Relaxed structures from a DFT study of these cases:
- a 2-atom Sn cluster on bare ZrN(100)
- a single Sn adatom on bare ZrN(100)
- a 3-atom Sn cluster on bare ZrN(100)
- a 4-atom Sn cluster on bare ZrN(100)
- a 5-atom Sn cluster on bare ZrN(100)
- a 6-atom Sn cluster on bare ZrN(100)

They can include metastable forms and reference structures, such as a clean host or a free molecule. Learned potentials proposed many of the starting structures, and made any amorphous part.

A slab (N52Sn4Zr52), relaxed in RPBE with the first 52 atoms held:
108
Lattice="11.6696 0 0 0 11.6696 0 0 0 25.4" pbc="T T F"
N 0 0 2
Zr 2.244 0.449 2
N 4.488 0.898 2
Zr 6.732 1.346 2
N 8.977 1.795 2
Zr 11.221 2.244 2
N 1.795 2.693 2
Zr 4.04 3.142 2
N 6.284 3.591 2
Zr 8.528 4.04 2
N 10.772 4.488 2
Zr 1.346 4.937 2
N 3.591 5.386 2
Zr 5.835 5.835 2
N 8.079 6.284 2
Zr 10.323 6.732 2
N 0.898 7.181 2
Zr 3.142 7.63 2
N 5.386 8.079 2
Zr 7.63 8.528 2
N 9.874 8.977 2
Zr 0.449 9.425 2
N 2.693 9.874 2
Zr 4.937 10.323 2
N 7.181 10.772 2
Zr 9.425 11.221 2
Zr 0 0 4.289
N 2.244 0.449 4.289
Zr 4.488 0.898 4.289
N 6.732 1.346 4.289
Zr 8.977 1.795 4.289
N 11.221 2.244 4.289
Zr 1.795 2.693 4.289
N 4.04 3.142 4.289
Zr 6.284 3.591 4.289
N 8.528 4.04 4.289
Zr 10.772 4.488 4.289
N 1.346 4.937 4.289
Zr 3.591 5.386 4.289
N 5.835 5.835 4.289
Zr 8.079 6.284 4.289
N 10.323 6.732 4.289
Zr 0.898 7.181 4.289
N 3.142 7.63 4.289
Zr 5.386 8.079 4.289
N 7.63 8.528 4.289
Zr 9.874 8.977 4.289
N 0.449 9.425 4.289
Zr 2.693 9.874 4.289
N 4.937 10.323 4.289
Zr 7.181 10.772 4.289
N 9.425 11.221 4.289
Zr 2.257 0.456 6.631
Zr 6.719 1.345 6.634
Zr 11.219 2.241 6.617
Zr 8.516 4.034 6.608
N 10.774 4.488 6.638
Zr 1.359 4.927 6.605
Zr 5.827 5.827 6.61
N 8.072 6.281 6.632
Zr 10.322 6.733 6.602
N 0.895 7.179 6.635
Zr 3.146 7.62 6.619
N 5.389 8.081 6.639
Zr 7.63 8.536 6.61
N 9.88 8.982 6.632
Zr 0.456 9.432 6.601
Zr 4.935 10.327 6.603
Zr 9.428 11.227 6.61
N 0.009 0.001 6.669
N 4.489 0.892 6.723
N 8.966 1.797 6.669
N 1.801 2.691 6.694
Zr 4.041 3.137 6.657
N 6.276 3.586 6.696
N 3.592 5.375 6.663
N 2.694 9.881 6.668
N 7.178 10.783 6.666
Zr 10.752 4.503 8.824
Zr 8.086 6.31 8.823
Zr 0.888 7.17 8.826
Zr 5.392 8.072 8.832
Zr 9.885 8.966 8.824
N 2.267 0.481 8.87
N 6.699 1.372 8.873
Zr 9.017 1.809 8.9
N 4.048 3.093 8.888
N 1.314 4.949 8.928
Zr 3.58 5.444 8.921
N 5.86 5.855 8.934
N 0.432 9.4 8.924
Zr 2.686 9.801 8.909
N 4.942 10.308 8.912
Zr 7.22 10.716 8.909
N 9.453 11.2 8.945
Zr 11.628 11.66 8.898
Zr 4.503 0.826 9.049
N 11.203 2.258 8.98
Zr 1.737 2.722 8.96
Zr 6.322 3.64 8.963
N 8.532 4.065 8.959
N 10.325 6.734 8.999
N 3.136 7.627 9.036
N 7.635 8.524 9.015
Sn 2.052 0.158 11.233
Sn 7.022 1.149 11.235
Sn 3.937 3.617 11.278
Sn 4.441 1.126 12.616

A slab (N52Sn4Zr52), relaxed in PBEsol with the first 52 atoms held:
108
Lattice="11.6696 0 0 0 11.6696 0 0 0 25.4" pbc="T T F"
N 0 0 2
Zr 2.244 0.449 2
N 4.488 0.898 2
Zr 6.732 1.346 2
N 8.977 1.795 2
Zr 11.221 2.244 2
N 1.795 2.693 2
Zr 4.04 3.142 2
N 6.284 3.591 2
Zr 8.528 4.04 2
N 10.772 4.488 2
Zr 1.346 4.937 2
N 3.591 5.386 2
Zr 5.835 5.835 2
N 8.079 6.284 2
Zr 10.323 6.732 2
N 0.898 7.181 2
Zr 3.142 7.63 2
N 5.386 8.079 2
Zr 7.63 8.528 2
N 9.874 8.977 2
Zr 0.449 9.425 2
N 2.693 9.874 2
Zr 4.937 10.323 2
N 7.181 10.772 2
Zr 9.425 11.221 2
Zr 0 0 4.289
N 2.244 0.449 4.289
Zr 4.488 0.898 4.289
N 6.732 1.346 4.289
Zr 8.977 1.795 4.289
N 11.221 2.244 4.289
Zr 1.795 2.693 4.289
N 4.04 3.142 4.289
Zr 6.284 3.591 4.289
N 8.528 4.04 4.289
Zr 10.772 4.488 4.289
N 1.346 4.937 4.289
Zr 3.591 5.386 4.289
N 5.835 5.835 4.289
Zr 8.079 6.284 4.289
N 10.323 6.732 4.289
Zr 0.898 7.181 4.289
N 3.142 7.63 4.289
Zr 5.386 8.079 4.289
N 7.63 8.528 4.289
Zr 9.874 8.977 4.289
N 0.449 9.425 4.289
Zr 2.693 9.874 4.289
N 4.937 10.323 4.289
Zr 7.181 10.772 4.289
N 9.425 11.221 4.289
Zr 8.517 4.035 6.547
Zr 1.36 4.929 6.546
Zr 10.322 6.734 6.54
Zr 7.63 8.534 6.547
Zr 0.454 9.433 6.543
Zr 4.935 10.325 6.545
Zr 9.428 11.226 6.549
N 0.007 0.002 6.607
Zr 2.254 0.455 6.568
Zr 6.721 1.347 6.57
N 8.969 1.798 6.606
Zr 11.219 2.242 6.555
N 1.8 2.692 6.623
Zr 4.04 3.141 6.594
N 6.278 3.587 6.627
N 10.774 4.49 6.581
N 3.592 5.378 6.602
Zr 5.826 5.828 6.551
N 8.074 6.282 6.577
N 0.895 7.18 6.578
Zr 3.146 7.62 6.556
N 5.389 8.081 6.58
N 9.879 8.981 6.577
N 2.693 9.879 6.604
N 7.179 10.781 6.602
N 4.489 0.893 6.652
Zr 10.752 4.502 8.724
Zr 8.084 6.31 8.724
Zr 0.888 7.172 8.727
Zr 5.391 8.074 8.732
Zr 9.885 8.969 8.725
N 2.27 0.481 8.755
N 6.695 1.371 8.757
Zr 9.024 1.808 8.789
Zr 1.724 2.729 8.835
N 4.048 3.096 8.778
Zr 6.329 3.65 8.838
N 8.536 4.069 8.844
N 1.311 4.952 8.824
Zr 3.579 5.452 8.805
N 5.862 5.858 8.83
N 0.43 9.398 8.82
Zr 2.687 9.799 8.792
N 4.943 10.306 8.812
Zr 7.22 10.714 8.791
N 9.454 11.198 8.838
Zr 11.622 11.658 8.789
Zr 4.504 0.822 8.903
N 11.2 2.259 8.863
N 10.324 6.736 8.873
N 3.135 7.63 8.909
N 7.637 8.524 8.889
Sn 2.058 0.234 11.015
Sn 6.991 1.214 11.017
Sn 3.947 3.558 11.057
Sn 4.452 1.091 12.349

A slab (N52Sn5Zr52), relaxed in r2SCAN+rVV10 with the first 52 atoms held:
109
Lattice="11.6696 0 0 0 11.6696 0 0 0 25.4" pbc="T T F"
N 0 0 2
Zr 2.244 0.449 2
N 4.488 0.898 2
Zr 6.732 1.346 2
N 8.977 1.795 2
Zr 11.221 2.244 2
N 1.795 2.693 2
Zr 4.04 3.142 2
N 6.284 3.591 2
Zr 8.528 4.04 2
N 10.772 4.488 2
Zr 1.346 4.937 2
N 3.591 5.386 2
Zr 5.835 5.835 2
N 8.079 6.284 2
Zr 10.323 6.732 2
N 0.898 7.181 2
Zr 3.142 7.63 2
N 5.386 8.079 2
Zr 7.63 8.528 2
N 9.874 8.977 2
Zr 0.449 9.425 2
N 2.693 9.874 2
Zr 4.937 10.323 2
N 7.181 10.772 2
Zr 9.425 11.221 2
Zr 0 0 4.289
N 2.244 0.449 4.289
Zr 4.488 0.898 4.289
N 6.732 1.346 4.289
Zr 8.977 1.795 4.289
N 11.221 2.244 4.289
Zr 1.795 2.693 4.289
N 4.04 3.142 4.289
Zr 6.284 3.591 4.289
N 8.528 4.04 4.289
Zr 10.772 4.488 4.289
N 1.346 4.937 4.289
Zr 3.591 5.386 4.289
N 5.835 5.835 4.289
Zr 8.079 6.284 4.289
N 10.323 6.732 4.289
Zr 0.898 7.181 4.289
N 3.142 7.63 4.289
Zr 5.386 8.079 4.289
N 7.63 8.528 4.289
Zr 9.874 8.977 4.289
N 0.449 9.425 4.289
Zr 2.693 9.874 4.289
N 4.937 10.323 4.289
Zr 7.181 10.772 4.289
N 9.425 11.221 4.289
Zr 2.242 0.449 6.555
Zr 6.732 1.347 6.566
Zr 11.223 2.244 6.555
Zr 4.056 3.131 6.57
Zr 8.517 4.023 6.57
Zr 1.345 4.936 6.564
Zr 5.835 5.837 6.555
Zr 10.322 6.734 6.564
N 0.898 7.181 6.608
Zr 3.143 7.628 6.565
Zr 7.63 8.525 6.555
Zr 0.451 9.427 6.564
Zr 4.948 10.34 6.57
Zr 9.409 11.232 6.57
N 11.664 0.001 6.665
N 4.485 0.897 6.674
N 8.98 1.796 6.674
N 1.8 2.692 6.665
N 6.283 3.594 6.674
N 10.764 4.486 6.657
N 3.594 5.378 6.657
N 8.078 6.278 6.665
N 5.387 8.084 6.665
N 9.871 8.984 6.657
N 2.701 9.877 6.657
N 7.182 10.769 6.674
N 4.04 3.142 8.749
N 8.528 4.039 8.749
N 4.936 10.324 8.749
N 9.425 11.22 8.749
N 2.215 0.441 8.826
N 6.733 1.347 8.77
N 11.25 2.252 8.826
N 5.827 5.864 8.826
Zr 0.898 7.181 8.773
N 7.638 8.498 8.826
Zr 0.027 0.007 8.858
Zr 1.769 2.686 8.858
Zr 10.806 4.499 8.854
N 1.325 4.948 8.882
Zr 3.58 5.42 8.854
Zr 8.072 6.31 8.858
N 10.334 6.754 8.882
N 3.131 7.608 8.883
Zr 5.393 8.052 8.858
Zr 9.885 8.943 8.854
N 0.47 9.415 8.883
Zr 2.659 9.864 8.853
Zr 4.457 0.891 8.973
Zr 9.007 1.802 8.973
Zr 6.277 3.621 8.973
Zr 7.188 10.741 8.973
Sn 4.026 3.153 11.022
Sn 8.539 4.053 11.022
Sn 4.926 10.31 11.022
Sn 9.438 11.209 11.022
Sn 6.731 1.345 11.583

A slab (N52Sn5Zr52), relaxed in r2SCAN+rVV10 with the first 52 atoms held:
109
Lattice="11.6696 0 0 0 11.6696 0 0 0 25.4" pbc="T T F"
N 0 0 2
Zr 2.244 0.449 2
N 4.488 0.898 2
Zr 6.732 1.346 2
N 8.977 1.795 2
Zr 11.221 2.244 2
N 1.795 2.693 2
Zr 4.04 3.142 2
N 6.284 3.591 2
Zr 8.528 4.04 2
N 10.772 4.488 2
Zr 1.346 4.937 2
N 3.591 5.386 2
Zr 5.835 5.835 2
N 8.079 6.284 2
Zr 10.323 6.732 2
N 0.898 7.181 2
Zr 3.142 7.63 2
N 5.386 8.079 2
Zr 7.63 8.528 2
N 9.874 8.977 2
Zr 0.449 9.425 2
N 2.693 9.874 2
Zr 4.937 10.323 2
N 7.181 10.772 2
Zr 9.425 11.221 2
Zr 0 0 4.289
N 2.244 0.449 4.289
Zr 4.488 0.898 4.289
N 6.732 1.346 4.289
Zr 8.977 1.795 4.289
N 11.221 2.244 4.289
Zr 1.795 2.693 4.289
N 4.04 3.142 4.289
Zr 6.284 3.591 4.289
N 8.528 4.04 4.289
Zr 10.772 4.488 4.289
N 1.346 4.937 4.289
Zr 3.591 5.386 4.289
N 5.835 5.835 4.289
Zr 8.079 6.284 4.289
N 10.323 6.732 4.289
Zr 0.898 7.181 4.289
N 3.142 7.63 4.289
Zr 5.386 8.079 4.289
N 7.63 8.528 4.289
Zr 9.874 8.977 4.289
N 0.449 9.425 4.289
Zr 2.693 9.874 4.289
N 4.937 10.323 4.289
Zr 7.181 10.772 4.289
N 9.425 11.221 4.289
Zr 8.532 4.046 6.547
Zr 2.244 0.452 6.561
N 4.482 0.898 6.604
Zr 6.73 1.33 6.568
N 8.978 1.793 6.612
Zr 11.223 2.25 6.575
N 1.794 2.706 6.636
Zr 4.029 3.147 6.557
N 6.281 3.585 6.601
Zr 1.332 4.959 6.58
N 3.58 5.386 6.647
Zr 5.83 5.833 6.559
Zr 10.328 6.742 6.601
Zr 3.146 7.632 6.563
Zr 7.642 8.524 6.576
Zr 0.45 9.413 6.575
N 2.687 9.874 6.634
Zr 4.939 10.315 6.566
N 7.19 10.757 6.642
Zr 9.432 11.21 6.555
N 0.001 11.664 6.637
N 10.768 4.498 6.665
N 8.08 6.28 6.658
N 0.903 7.188 6.687
N 5.394 8.077 6.658
N 9.876 8.977 6.689
Zr 11.666 0.063 8.834
Zr 4.495 0.905 8.77
Zr 8.968 1.787 8.768
Zr 1.803 2.654 8.836
Zr 6.283 3.558 8.76
N 8.504 3.998 8.83
N 1.315 4.969 8.787
N 10.35 6.775 8.841
N 7.643 8.509 8.761
N 0.439 9.4 8.791
Zr 2.748 9.916 8.848
Zr 7.168 10.819 8.842
N 9.424 11.243 8.819
N 2.269 0.487 8.856
N 6.733 1.339 8.939
N 11.209 2.237 8.905
N 4.054 3.123 8.852
Zr 10.736 4.418 8.896
Zr 3.647 5.373 8.857
N 5.818 5.799 8.887
Zr 8.006 6.218 8.884
N 3.164 7.637 8.85
Zr 5.351 8.066 8.859
N 4.932 10.338 8.887
Zr 0.966 7.207 8.964
Zr 9.88 9.044 8.97
Sn 7.592 8.596 11.023
Sn 1.541 4.796 11.078
Sn 0.669 9.761 11.078
Sn 9.842 6.444 11.218
Sn 0.609 7.226 12.406

A slab (N52Sn5Zr52), relaxed in r2SCAN+rVV10 with the first 52 atoms held:
109
Lattice="11.6696 0 0 0 11.6696 0 0 0 25.4" pbc="T T F"
N 0 0 2
Zr 2.244 0.449 2
N 4.488 0.898 2
Zr 6.732 1.346 2
N 8.977 1.795 2
Zr 11.221 2.244 2
N 1.795 2.693 2
Zr 4.04 3.142 2
N 6.284 3.591 2
Zr 8.528 4.04 2
N 10.772 4.488 2
Zr 1.346 4.937 2
N 3.591 5.386 2
Zr 5.835 5.835 2
N 8.079 6.284 2
Zr 10.323 6.732 2
N 0.898 7.181 2
Zr 3.142 7.63 2
N 5.386 8.079 2
Zr 7.63 8.528 2
N 9.874 8.977 2
Zr 0.449 9.425 2
N 2.693 9.874 2
Zr 4.937 10.323 2
N 7.181 10.772 2
Zr 9.425 11.221 2
Zr 0 0 4.289
N 2.244 0.449 4.289
Zr 4.488 0.898 4.289
N 6.732 1.346 4.289
Zr 8.977 1.795 4.289
N 11.221 2.244 4.289
Zr 1.795 2.693 4.289
N 4.04 3.142 4.289
Zr 6.284 3.591 4.289
N 8.528 4.04 4.289
Zr 10.772 4.488 4.289
N 1.346 4.937 4.289
Zr 3.591 5.386 4.289
N 5.835 5.835 4.289
Zr 8.079 6.284 4.289
N 10.323 6.732 4.289
Zr 0.898 7.181 4.289
N 3.142 7.63 4.289
Zr 5.386 8.079 4.289
N 7.63 8.528 4.289
Zr 9.874 8.977 4.289
N 0.449 9.425 4.289
Zr 2.693 9.874 4.289
N 4.937 10.323 4.289
Zr 7.181 10.772 4.289
N 9.425 11.221 4.289
Zr 2.262 0.449 6.587
Zr 6.721 1.34 6.586
Zr 11.224 2.241 6.56
N 1.797 2.68 6.633
Zr 4.035 3.138 6.558
Zr 8.526 4.035 6.569
N 10.76 4.478 6.645
Zr 1.338 4.929 6.571
N 3.586 5.39 6.605
Zr 5.83 5.849 6.568
N 8.079 6.278 6.642
Zr 10.32 6.718 6.563
N 0.897 7.183 6.603
Zr 3.143 7.642 6.564
N 5.379 8.092 6.638
Zr 7.618 8.533 6.564
N 9.877 8.967 6.612
Zr 0.461 9.427 6.559
Zr 4.937 10.337 6.601
Zr 9.43 11.22 6.563
N 0.015 11.668 6.635
N 4.492 0.909 6.687
N 8.971 1.793 6.658
N 6.283 3.592 6.659
N 2.699 9.877 6.677
N 7.178 10.774 6.653
N 8.52 4.032 8.745
N 2.285 0.416 8.796
N 6.709 1.362 8.84
N 11.213 2.249 8.81
Zr 1.766 2.745 8.85
Zr 3.566 5.397 8.769
Zr 8.067 6.334 8.844
Zr 0.889 7.158 8.767
Zr 9.895 8.969 8.767
N 4.91 10.374 8.799
Zr 11.636 11.649 8.831
Zr 9.054 1.764 8.874
N 4.041 3.159 8.852
Zr 6.231 3.663 8.869
Zr 10.803 4.489 8.852
N 5.808 5.854 8.885
N 10.33 6.74 8.868
N 3.115 7.623 8.856
Zr 5.386 8.03 8.856
N 7.664 8.508 8.861
N 0.449 9.394 8.871
Zr 2.659 9.83 8.916
Zr 7.255 10.723 8.886
N 9.458 11.2 8.897
Zr 4.468 0.955 8.978
N 1.331 4.944 8.951
Sn 8.532 4.093 10.993
Sn 1.903 0.686 11.085
Sn 5.13 9.951 11.112
Sn 6.986 1.326 11.181
Sn 4.428 0.711 12.403

A slab (N52Sn5Zr52), relaxed in RPBE with the first 52 atoms held:
109
Lattice="11.6696 0 0 0 11.6696 0 0 0 25.4" pbc="T T F"
N 0 0 2
Zr 2.244 0.449 2
N 4.488 0.898 2
Zr 6.732 1.346 2
N 8.977 1.795 2
Zr 11.221 2.244 2
N 1.795 2.693 2
Zr 4.04 3.142 2
N 6.284 3.591 2
Zr 8.528 4.04 2
N 10.772 4.488 2
Zr 1.346 4.937 2
N 3.591 5.386 2
Zr 5.835 5.835 2
N 8.079 6.284 2
Zr 10.323 6.732 2
N 0.898 7.181 2
Zr 3.142 7.63 2
N 5.386 8.079 2
Zr 7.63 8.528 2
N 9.874 8.977 2
Zr 0.449 9.425 2
N 2.693 9.874 2
Zr 4.937 10.323 2
N 7.181 10.772 2
Zr 9.425 11.221 2
Zr 0 0 4.289
N 2.244 0.449 4.289
Zr 4.488 0.898 4.289
N 6.732 1.346 4.289
Zr 8.977 1.795 4.289
N 11.221 2.244 4.289
Zr 1.795 2.693 4.289
N 4.04 3.142 4.289
Zr 6.284 3.591 4.289
N 8.528 4.04 4.289
Zr 10.772 4.488 4.289
N 1.346 4.937 4.289
Zr 3.591 5.386 4.289
N 5.835 5.835 4.289
Zr 8.079 6.284 4.289
N 10.323 6.732 4.289
Zr 0.898 7.181 4.289
N 3.142 7.63 4.289
Zr 5.386 8.079 4.289
N 7.63 8.528 4.289
Zr 9.874 8.977 4.289
N 0.449 9.425 4.289
Zr 2.693 9.874 4.289
N 4.937 10.323 4.289
Zr 7.181 10.772 4.289
N 9.425 11.221 4.289
Zr 2.243 0.449 6.594
Zr 6.732 1.347 6.596
Zr 11.222 2.244 6.594
Zr 4.057 3.131 6.616
Zr 8.517 4.022 6.616
Zr 1.345 4.937 6.606
Zr 5.835 5.837 6.594
Zr 10.323 6.734 6.606
N 0.898 7.181 6.626
Zr 3.142 7.628 6.606
Zr 7.63 8.526 6.594
Zr 0.451 9.425 6.606
Zr 4.948 10.341 6.616
Zr 9.408 11.232 6.616
N 11.663 0.002 6.691
N 4.486 0.897 6.702
N 8.979 1.796 6.701
N 1.802 2.691 6.691
N 6.283 3.593 6.701
N 10.764 4.485 6.681
N 3.594 5.378 6.681
N 8.077 6.278 6.691
N 5.388 8.085 6.691
N 9.871 8.985 6.682
N 2.701 9.878 6.681
N 7.182 10.769 6.702
N 6.732 1.347 8.81
N 4.042 3.141 8.836
N 8.527 4.037 8.836
Zr 0.898 7.181 8.824
N 4.938 10.326 8.837
N 9.423 11.221 8.837
Zr 0.025 0.006 8.905
N 2.217 0.442 8.904
N 11.248 2.251 8.905
Zr 1.77 2.687 8.905
Zr 10.806 4.5 8.901
Zr 3.579 5.42 8.901
N 5.828 5.862 8.905
Zr 8.073 6.309 8.905
Zr 5.392 8.054 8.905
N 7.637 8.501 8.904
Zr 9.886 8.942 8.901
Zr 2.658 9.863 8.9
Zr 4.468 0.893 9.034
Zr 8.997 1.8 9.033
Zr 6.279 3.611 9.034
N 1.327 4.946 8.969
N 10.332 6.752 8.969
N 3.133 7.611 8.969
N 0.468 9.417 8.969
Zr 7.186 10.751 9.034
Sn 4.03 3.151 11.168
Sn 8.537 4.049 11.168
Sn 4.929 10.313 11.168
Sn 9.436 11.212 11.168
Sn 6.734 1.344 11.78

A slab (N52Sn5Zr52), relaxed in PBEsol with the first 52 atoms held:
109
Lattice="11.6696 0 0 0 11.6696 0 0 0 25.4" pbc="T T F"
N 0 0 2
Zr 2.244 0.449 2
N 4.488 0.898 2
Zr 6.732 1.346 2
N 8.977 1.795 2
Zr 11.221 2.244 2
N 1.795 2.693 2
Zr 4.04 3.142 2
N 6.284 3.591 2
Zr 8.528 4.04 2
N 10.772 4.488 2
Zr 1.346 4.937 2
N 3.591 5.386 2
Zr 5.835 5.835 2
N 8.079 6.284 2
Zr 10.323 6.732 2
N 0.898 7.181 2
Zr 3.142 7.63 2
N 5.386 8.079 2
Zr 7.63 8.528 2
N 9.874 8.977 2
Zr 0.449 9.425 2
N 2.693 9.874 2
Zr 4.937 10.323 2
N 7.181 10.772 2
Zr 9.425 11.221 2
Zr 0 0 4.289
N 2.244 0.449 4.289
Zr 4.488 0.898 4.289
N 6.732 1.346 4.289
Zr 8.977 1.795 4.289
N 11.221 2.244 4.289
Zr 1.795 2.693 4.289
N 4.04 3.142 4.289
Zr 6.284 3.591 4.289
N 8.528 4.04 4.289
Zr 10.772 4.488 4.289
N 1.346 4.937 4.289
Zr 3.591 5.386 4.289
N 5.835 5.835 4.289
Zr 8.079 6.284 4.289
N 10.323 6.732 4.289
Zr 0.898 7.181 4.289
N 3.142 7.63 4.289
Zr 5.386 8.079 4.289
N 7.63 8.528 4.289
Zr 9.874 8.977 4.289
N 0.449 9.425 4.289
Zr 2.693 9.874 4.289
N 4.937 10.323 4.289
Zr 7.181 10.772 4.289
N 9.425 11.221 4.289
Zr 2.24 0.448 6.537
Zr 6.732 1.347 6.548
Zr 11.225 2.245 6.537
Zr 1.345 4.937 6.544
Zr 5.835 5.839 6.537
Zr 10.323 6.734 6.544
Zr 3.142 7.629 6.544
Zr 7.63 8.524 6.537
Zr 0.45 9.425 6.544
N 11.665 0.001 6.623
N 4.487 0.898 6.634
N 8.978 1.796 6.634
N 1.8 2.692 6.623
Zr 4.054 3.133 6.557
N 6.284 3.592 6.633
Zr 8.519 4.026 6.557
N 10.766 4.486 6.618
N 3.594 5.38 6.618
N 8.078 6.279 6.623
N 0.898 7.181 6.576
N 5.387 8.084 6.623
N 9.871 8.983 6.618
N 2.699 9.877 6.618
Zr 4.946 10.337 6.557
N 7.181 10.771 6.634
Zr 9.411 11.23 6.557
N 4.037 3.146 8.723
N 8.532 4.042 8.723
Zr 0.898 7.181 8.725
N 4.933 10.321 8.723
N 9.428 11.216 8.723
Zr 0.03 0.007 8.796
N 2.212 0.44 8.806
N 6.732 1.347 8.768
N 11.253 2.253 8.806
Zr 1.765 2.686 8.796
Zr 10.809 4.501 8.794
Zr 3.578 5.423 8.794
N 5.826 5.867 8.806
Zr 8.072 6.314 8.796
Zr 5.393 8.049 8.796
N 7.639 8.495 8.806
Zr 9.887 8.939 8.794
Zr 2.656 9.862 8.794
Zr 4.449 0.89 8.886
Zr 9.016 1.804 8.886
Zr 6.276 3.63 8.885
N 1.325 4.95 8.851
N 10.336 6.753 8.852
N 3.129 7.609 8.852
N 0.47 9.412 8.851
Zr 7.189 10.733 8.886
Sn 4.041 3.144 10.968
Sn 8.53 4.038 10.968
Sn 4.935 10.325 10.968
Sn 9.424 11.219 10.967
Sn 6.732 1.347 11.41

A slab (N52Sn5Zr52), relaxed in RPBE with the first 52 atoms held:
109
Lattice="11.6696 0 0 0 11.6696 0 0 0 25.4" pbc="T T F"
N 0 0 2
Zr 2.244 0.449 2
N 4.488 0.898 2
Zr 6.732 1.346 2
N 8.977 1.795 2
Zr 11.221 2.244 2
N 1.795 2.693 2
Zr 4.04 3.142 2
N 6.284 3.591 2
Zr 8.528 4.04 2
N 10.772 4.488 2
Zr 1.346 4.937 2
N 3.591 5.386 2
Zr 5.835 5.835 2
N 8.079 6.284 2
Zr 10.323 6.732 2
N 0.898 7.181 2
Zr 3.142 7.63 2
N 5.386 8.079 2
Zr 7.63 8.528 2
N 9.874 8.977 2
Zr 0.449 9.425 2
N 2.693 9.874 2
Zr 4.937 10.323 2
N 7.181 10.772 2
Zr 9.425 11.221 2
Zr 0 0 4.289
N 2.244 0.449 4.289
Zr 4.488 0.898 4.289
N 6.732 1.346 4.289
Zr 8.977 1.795 4.289
N 11.221 2.244 4.289
Zr 1.795 2.693 4.289
N 4.04 3.142 4.289
Zr 6.284 3.591 4.289
N 8.528 4.04 4.289
Zr 10.772 4.488 4.289
N 1.346 4.937 4.289
Zr 3.591 5.386 4.289
N 5.835 5.835 4.289
Zr 8.079 6.284 4.289
N 10.323 6.732 4.289
Zr 0.898 7.181 4.289
N 3.142 7.63 4.289
Zr 5.386 8.079 4.289
N 7.63 8.528 4.289
Zr 9.874 8.977 4.289
N 0.449 9.425 4.289
Zr 2.693 9.874 4.289
N 4.937 10.323 4.289
Zr 7.181 10.772 4.289
N 9.425 11.221 4.289
Zr 2.243 0.451 6.603
N 4.483 0.897 6.629
Zr 6.73 1.334 6.608
N 8.978 1.795 6.637
Zr 11.223 2.25 6.618
Zr 4.03 3.147 6.597
N 6.282 3.587 6.628
Zr 8.533 4.048 6.59
Zr 1.333 4.958 6.625
Zr 5.834 5.833 6.602
Zr 10.328 6.741 6.639
Zr 3.143 7.632 6.606
Zr 7.641 8.523 6.622
Zr 0.448 9.413 6.622
Zr 4.938 10.316 6.608
Zr 9.43 11.21 6.596
N 1.794 2.705 6.659
N 10.77 4.498 6.694
N 3.581 5.387 6.677
N 8.082 6.282 6.694
N 0.902 7.186 6.721
N 5.394 8.077 6.687
N 9.875 8.976 6.717
N 2.686 9.873 6.663
N 7.189 10.758 6.67
N -0.001 11.663 6.661
Zr 4.494 0.904 8.823
Zr 8.968 1.789 8.819
Zr 6.284 3.561 8.814
N 7.641 8.512 8.844
Zr 11.663 0.058 8.885
N 2.266 0.483 8.939
Zr 1.801 2.656 8.886
N 4.054 3.124 8.931
N 8.507 4.004 8.913
N 1.319 4.964 8.867
Zr 3.642 5.372 8.909
N 10.351 6.771 8.902
N 3.162 7.636 8.931
Zr 5.354 8.069 8.909
N 0.437 9.403 8.873
Zr 2.741 9.914 8.902
Zr 7.168 10.819 8.898
N 9.423 11.244 8.895
N 6.733 1.342 9.021
N 11.206 2.238 8.984
Zr 10.739 4.43 8.953
N 5.823 5.802 8.971
Zr 8.026 6.226 8.957
Zr 0.955 7.201 9.035
Zr 9.876 9.031 9.027
N 4.93 10.338 8.967
Sn 1.536 4.765 11.224
Sn 7.593 8.613 11.172
Sn 0.646 9.778 11.224
Sn 9.817 6.399 11.442
Sn 0.651 7.222 12.625
